Mg2Cd3STe4 (Cm, no. 8), (010) surface plane, t_film = 9.0 Å
functional: vdW-DF2
electron affinity: 4.19 eV

SbS2 (C2/m), sheet, 2 layers
functional: r2SCAN+D3(BJ)
electron affinity: 3.51 eV

Ba2SbSnP (P2_1/m, no. 11), (010) surface plane, t_film = 9.2 Å
functional: hybrid DFT (HSE06)
electron affinity: 2.43 eV

InAl4As4Sb (R3m), (11-20) surface, 8.3 Å film
functional: DFT (LDA)
electron affinity: 4.19 eV

BeHgS2 (Pmn2_1, no. 31), (010) surface plane, t_film = 22.9 Å
functional: DFT (r2SCAN)
electron affinity: 4.24 eV

Li2SnO3 (Cmc2_1, no. 36), (100) surface plane, t_film = 15.1 Å
functional: HSE06@PBE
electron affinity: 3.64 eV

Tl2Pd3Se4 (Fmmm, no. 69), (110) surface plane, t_film = 10.8 Å
functional: DFT (LDA)
electron affinity: 4.98 eV

SrZnAsF (P4/nmm, no. 129), (100) surface plane, t_film = 6.1 Å
functional: vdW-DF-C09
electron affinity: 2.65 eV

CrBr2 (P4_2/mnm, no. 136), (001) surface plane, t_film = 5.6 Å
functional: hybrid DFT (HSE06)
electron affinity: 5.37 eV

Mg2Zn3Se5 (I-4m2, no. 119), (100) surface plane, t_film = 4.1 Å
functional: WC
electron affinity: 3.12 eV

InGa2Al2P5 (Cm, no. 8), (010) surface plane, t_film = 7.8 Å
functional: DFT (PBEsol)
electron affinity: 4.26 eV

wurtzite MnSe, (10-10) surface plane, t_film = 14.3 Å
functional: SCAN+rVV10
remark: not the ground state
electron affinity: 3.98 eV

Ba2CrO3F (P4/nmm, no. 129), (100) surface plane, t_film = 5.9 Å
functional: DFT (r2SCAN)
electron affinity: 1.28 eV

RbAgInCl6 (C2, no. 5), (100) surface plane, t_film = 13.8 Å
functional: MS0
electron affinity: 6.25 eV

ilmenite ZnSnO3, (10-11) surface plane, t_film = 13.1 Å
functional: vdW-DF-C09
electron affinity: 5.34 eV

BaLaAgS3 (P2_1/m, no. 11), (010) surface plane, t_film = 4.2 Å
functional: DFT (PBEsol)
electron affinity: 2.01 eV

Rb4OBr2 (I4/mmm), (100) surface, 8.1 Å film
functional: optPBE-vdW
electron affinity: 2.33 eV

Mg2Cd3Te5 (C2, no. 5), (100) surface plane, t_film = 5.1 Å
functional: HSE03
electron affinity: 3.89 eV

CsCdInP2 (C2/m), (100) surface, 13.7 Å film
functional: sX-LDA
electron affinity: 2.96 eV

PbSe (P6_3/mmc, no. 194), (10-10) surface plane, t_film = 7.3 Å
functional: DFT (r2SCAN)
electron affinity: 4.09 eV
experiment: PbSe (Fm-3m): electron affinity = 4.2 eV

SnZnGe2O6 (C2/c), (001) surface, 10.6 Å film
functional: vdW-DF-C09
electron affinity: 3.40 eV

CuPbAsO4 (P-1, no. 2), (001) surface plane, t_film = 15.0 Å
functional: HISS+SOC
electron affinity: 4.68 eV

thortveitite-type Sc2Ge2O7, (110) surface plane, t_film = 15.4 Å
functional: DFT (r2SCAN)
electron affinity: 2.88 eV

w-InN, (10-10) surface plane, t_film = 9.2 Å
functional: DFT (r2SCAN)
electron affinity: 4.74 eV
experiment: InN (P63mc): electron affinity = 5.8 eV

orthorhombic perovskite ZnGeO3, (001) surface plane, t_film = 10.0 Å
functional: DFT (r2SCAN)
electron affinity: 5.32 eV

Ag2CdSiSeTe3 (Cm, no. 8), (010) surface plane, t_film = 8.8 Å
functional: DFT (PBEsol)
electron affinity: 4.32 eV

Rb2K2BeAs2, film, in (11-20) orientation,, about 8 Å thick, orientation given in the ordered crystal's axes, with iron in place of the outermost beryllium
functional: HISS
electron affinity: 2.12 eV

SnAu2F8, atomically thin sheet
functional: r2SCAN+rVV10
electron affinity: 7.22 eV

BeZnTe2 (Pna2_1, no. 33), (010) surface plane, t_film = 8.2 Å
functional: DFT (PBEsol)
electron affinity: 3.22 eV

AgPb2ClBr4 (C2/m, no. 12), (100) surface plane, t_film = 17.8 Å
functional: hybrid DFT (HSE06)
electron affinity: 4.05 eV

Pb2SeTe (P4/nmm, no. 129), (101) surface plane, t_film = 8.4 Å
functional: vdW-DF-cx
electron affinity: 4.04 eV

Fr2VOF5 (I4mm, no. 107), (100) surface plane, t_film = 9.5 Å
functional: HISS+SOC
electron affinity: 4.00 eV